Simulation summary

compound	symmetry	case	theory	remark	isotropic ²⁹Si hyperfine parameter A<sub>iso</sub> [MHz]	anisotropic ²⁹Si hyperfine constant b (A∥ = a + 2b) [MHz]
diamond cubic Si	Fd-3m	N on Si's site next to Pt on Si's site, charge 0, spin 1/2, about C1 symmetry, nucleus: Si with 4 Si at 2.35 to 2.36 Å, 5.98 Å from the atom with the most spin	r2SCAN on HSE06 geometries	this charge is never the stable one; the isotropic part lacks core polarization	-32.7	-4.06